R8 Si (#148) was studied in LDA (remark: doubtful: it includes the strain energy of another functional's geometry), where its energy relative to the diamond structure equals 118.2 meV/atom.